Simulation summary

Q: What does DFT-PBEsol give for the (110) surface of MgAgSn (F-43m) (9.1 Å film)?
A: The near-Fermi-level density of states (DOS, window half-width ≈ 0.2 eV) is 0.584 states/eV per atom.

Task: estimate the r2SCAN+D3(BJ)-ATM result for V substituting for Ti in ZnTiN2 (Pna21) (1 in 8).
Answer: total spin magnetic moment of the cell 1 μ_B and largest atomic spin magnetic moment 0.745 μ_B